Er(HSO$_{4}$)$_{3}$ in P2$_{1}$/c; r2SCAN shifted to the HSE06 gap; refractive index (589 nm, nearly ⊥ ab plane): 1.59; refractive index along the b axis at 589 nm: 1.60; refractive index for 589 nm light polarised at an angle of 7° to the a-axis: 1.62
YAuAl in Pnma; r²SCAN; bare Drude plasma energy: 3.62 eV; lowest principal unscreened plasma frequency: 2.89 eV; ħω of the lowest plasmon: 13.49 eV; −ε′/ε″ (633 nm): 0.24; solar energy absorption of an opaque layer: 43 %; T$_{vis}$ of a 10 nm film: 32 %
lead tellurate in C2/c; r²SCAN; mean Pb Bader volume: 20.5 Å3; mean Te Bader volume: 8.7 Å3; mean O Bader volume: 12.9 Å3
FrLuMnSe$_{3}$ in Cmcm; r2SCAN+rVV10; energy above the convex hull: 0.0 meV atom⁻¹; D$_{calc}$: 6.38 g/cm^3; spin-orbit-corrected formation energy per atom: -1.630 eV atom⁻¹
LiNi$_{2}$O$_{4}$ in Imma; HSE06; computed smallest direct gap: 2.43 eV
SrNi$_{3}$ in R$\bar{3}$m; r²SCAN; net spin moment: 0.22 Bohr magnetons per atom
Rb$_{2}$LiTiSb$_{2}$ in Ibam; r2SCAN+rVV10; valence-band separation E$_{v1}$ − E$_{v2}$ within the VBM spin channel: 0.00 eV
C18H24Cl2N4O2 in P-1; r2SCAN+rVV10; energy separation ΔE to the next valence band: 0.05 eV
KDyMgCl$_{6}$ in P$\bar{3}$1c; r2SCAN+rVV10; m$_{n}$* parallel to the (001) plane: 2.0 m₀; electron effective mass along [001]: 15 m₀
C10H6O4 in Fdd2; r2SCAN+rVV10; formation energy: -0.23 eV atom⁻¹
V$_{3}$WMo$_{3}$ in P2$_{1}$/m; r²SCAN; D(E$_{F}$): 0.57 per eV per atom
LaH(CN$_{2}$) in P2$_{1}$/m; r²SCAN; energy separation ΔE to the next valence band: 0.16 eV
Nb3B4 in Immm; r²SCAN; Nb-4d N(E$_{F}$) per eV per Nb atom: 0.54; B-2p N(E$_{F}$) per eV per B atom: 0.067
CrAsSe in P2$_{1}$3; r²SCAN; Cr atomic magnetic moment μ(Cr): 2.94 μ_B; As atomic magnetic moment μ(As): -0.14 μ_B; Se atomic magnetic moment μ(Se): -0.06 μ_B
Cs$_{4}$PoSe in P4/mmm; r2SCAN+rVV10 shifted to the HSE06 gap; computed energy difference ΔE (absorption onset minus band gap): 0.53 eV; optical absorption edge at 10 μm⁻¹ (direct transitions only): 3.24 eV; α at 589 nm (direct transitions only): 0.00 per μm; theoretical maximum power conversion efficiency of a 0.5 μm thick solar cell from direct absorption: 7.3 %
La$_{2}$MgRh$_{3}$Ga$_{4}$ in P$\bar{4}$m2; r²SCAN; product of resistivity and electron mean free path along the least favourable axis: 37.7 ×10⁻¹⁶ Ω m²
SrPuO$_{2}$(TeO$_{3}$)$_{2}$ in C2/m; r2SCAN+rVV10; energy above the convex hull: 106 meV atom⁻¹; E$_{coh}$: 4.90 eV atom⁻¹; D$_{calc}$: 6.21 g/cm^3; spin-orbit-corrected formation energy per atom: -2.134 eV atom⁻¹
MgGa in Cmcm; r²SCAN; ε$_{2}$ at 0.5 eV excluding the intraband (Drude) term: 13; ε$_{2}$ at 0.75 eV excluding the intraband (Drude) term: 8.8; ε$_{2}$ at 1 eV excluding the intraband (Drude) term: 8.7; ε$_{2}$ at 1.25 eV excluding the intraband (Drude) term: 8.5; ε$_{2}$ at 1.5 eV excluding the intraband (Drude) term: 8.9; ε$_{2}$ at 2 eV excluding the intraband (Drude) term: 21
La$_{3}$RuC$_{4}$ in C2/m; r²SCAN; real permittivity ε′ at 633 nm: -1.9; imaginary part of the dielectric function at 633 nm: 14
CdIn5Ga4 in P4/mmm; r²SCAN; mean Cd Bader volume: 23.2 Å3; mean In Bader volume: 23.6 Å3; mean Ga Bader volume: 21.0 Å3
BaSrMnO$_{4}$ in I4mm; r2SCAN+U; valence-band separation E$_{v1}$ − E$_{v2}$ within the VBM spin channel: 0.00 eV
BaPt$_{5}$Ga$_{2}$ in Immm; r²SCAN; ε$_{2}$ at 0.5 eV excluding the intraband (Drude) term: 28; ε$_{2}$ at 0.75 eV excluding the intraband (Drude) term: 31; ε$_{2}$ at 1 eV excluding the intraband (Drude) term: 26; ε$_{2}$ at 1.25 eV excluding the intraband (Drude) term: 26; ε$_{2}$ at 1.5 eV excluding the intraband (Drude) term: 30; ε$_{2}$ at 2 eV excluding the intraband (Drude) term: 27
Y$_{2}$CTe in R$\bar{3}$m; r²SCAN; reflectivity at 450 nm: 25 %; reflectivity at 550 nm: 37 %; reflectivity at 633 nm: 37 %; reflectivity at 650 nm: 37 %
V$_{3}$NiRh$_{4}$ in Pmma; r²SCAN; net spin moment: 0.00 Bohr magnetons per atom
Tl4La3NpS8 in R-3m; r2SCAN+rVV10; in-plane (ab) hole effective mass: 2.5 m₀
FeRh$_{6}$Ga in C2/m; r²SCAN; closest Rh–Rh contact distance: 2.65 Å; distance between the nearest iron and rhodium atoms: 2.66 Å; distance between the nearest rhodium and gallium atoms: 2.67 Å
CoGa2O4 in Imma; r2SCAN+U; energy above the convex hull: 22 meV atom⁻¹; D$_{calc}$: 6.06 g/cm^3
LaPd$_{2}$Bi in P6$_{3}$/mmc; HSE06; computed band-gap energy (incl. SOC): 0.00 eV
MgBe$_{2}$Br$_{6}$ in C2/c; r2SCAN+rVV10; energy above the convex hull: 48 meV atom⁻¹; E$_{coh}$: 3.33 eV atom⁻¹; D$_{calc}$: 3.59 g/cm^3
Li$_{3}$PaO$_{4}$ in I4/mmm; HSE06; computed smallest direct gap: 5.17 eV; computed band-gap energy (incl. SOC): 4.65 eV; computed minimum vertical band gap in the presence of SOC: 4.98 eV
Sr3P2O2S6 in P-3m1; r²SCAN; main component V$_{zz}$ of the EFG tensor at S: 16.2 ×10²¹ V/m²; asymmetry parameter of the electric field gradient at S: 0.03; absolute value of the nuclear quadrupole coupling constant of sulfur: 27.1 MHz; highest pure quadrupole resonance frequency of sulfur: 13.6 MHz
LaPtAl$_{6}$ in P4/mmm; r²SCAN; bulk elastic modulus: 96 GPa